CoPd(11-20) surface (space group R-3m), 6.6 Å film by PBEsol -> magnetic moment per atom 1.12 μB/atom